{"formula": "HgZnSe2", "sg": "Cm", "case": "at 2 GPa", "xc": "DFT (r2SCAN)", "remark": "without LO-TO splitting", "highest-frequency Γ mode without LO–TO splitting [cm⁻¹]": 226}
{"formula": "tetragonal RhAl7", "sg": "P4/mmm", "xc": "hybrid DFT (HSE06)", "remark": "without LO-TO splitting", "highest-frequency Γ mode without LO–TO splitting [cm⁻¹]": 360}
{"formula": "rhombohedral InBiSe2", "sg": "R3m", "xc": "PET-OMat-S (machine-learned potential)", "remark": "without LO-TO splitting", "highest-frequency Γ mode without LO–TO splitting [cm⁻¹]": 146}
{"formula": "tetragonal Ti3MoWAl", "sg": "I4/mmm", "xc": "DFT (PBEsol)", "remark": "without LO-TO splitting", "highest-frequency Γ mode without LO–TO splitting [cm⁻¹]": 337}
{"formula": "rhombohedral AlGeSb", "sg": "R-3m", "xc": "DFT (r2SCAN)", "remark": "without LO-TO splitting", "highest-frequency Γ mode without LO–TO splitting [cm⁻¹]": 384}
{"formula": "tetragonal TiCoIrSn", "sg": "I-4m2", "xc": "hybrid DFT (HSE06)", "remark": "without LO-TO splitting", "highest-frequency Γ mode without LO–TO splitting [cm⁻¹]": 279}
{"formula": "orthorhombic Ba2CuNiGe6", "sg": "Amm2", "case": "on the lattice of Ba2CuAgGe6", "xc": "MACE-MPA-0 (machine-learned potential)", "remark": "without LO-TO splitting", "highest-frequency Γ mode without LO–TO splitting [cm⁻¹]": 171}
{"formula": "Ag2S", "sg": "Cmcm", "xc": "DFT (PBEsol)", "remark": "without LO-TO splitting", "highest-frequency Γ mode without LO–TO splitting [cm⁻¹]": 294}